An indium-on-hafnium substitution complexed with a niobium-on-hafnium substitution in monoclinic hafnium(IV) oxide (total spin moment of 0 μB in the 0 charge state and 1 μB in the -1 charge state) was studied in HSE06 hybrid DFT (remark: such values missed their lab check), where its Franck–Condon energy E_FC in final charge state 0, from the ground-state geometry of initial charge state -1 equals 0.92 eV, its HR factor, q = 0, starting at the q = -1 geometry equals 15, its ħω_eff, charge state q = 0, along the 0/-1 configuration coordinate equals 56 meV, its Franck–Condon energy E_FC in final charge state -1, from the ground-state geometry of initial charge state 0 equals 0.93 eV, its HR factor, q = -1, starting at the q = 0 geometry equals 15 and its ħω_eff, charge state q = -1, along the 0/-1 configuration coordinate equals 55 meV.